First-principles data

compound & system & method & remark & helium partial charge from Bader analysis [e] & maximum host-atom displacement [Å] & strain energy E$_{strain}$ of the host glass [eV] \\
\hline
glassy LaAlO$_3$ & one He atom, at one cell's bottleneck, in a ring of 3 Al, 1 La and 4 O atoms, centred 2.04 Å from the nearest atom of the undisturbed glass, closest contact He to O 2.20 Å, at the transition state & r2SCAN+rVV10 & a learned potential made the glass & -0.05 & 0.18 & 0.14 \\